crystal & space group & system & theory & cleaving energy [J m-2] \\
\hline
Se6 Sn2 Zr1 & C2/m & sheet, 2 layers & PBE+D3(BJ) & 0.39 \\
Pt1 S4 Sn1 & P2/m & sheet, 1 layer & PET-OMat-S+D3(BJ) (machine-learned potential) & 0.43 \\